Simulation summary

Compound  Space group  Case  Method  Density of states within about 0.4 eV of the Fermi energy [states/eV per atom]
rhombohedral AlGaNAs  R3m  In(Al) defect, site fraction 1/7  WC  0.170